Simulation summary

At the SOGGA level, FeY2C (No. 71) (ε_biax = +1% in the (001) plane) shows a N(E) within ~0.2 eV of E_F of 0.814 states/eV per atom, a mean Fermi speed of 2.815 10⁵ m/s, a spin polarisation of the electronic states near the Fermi level of 5.32 %, a max. atomic spin moment m_s of 0.961 μ_B, an E_strained − E_unstrained of 2.681 meV atom⁻¹ and an average in-plane normal stress (+ tensile, − compressive) of 2.115 GPa.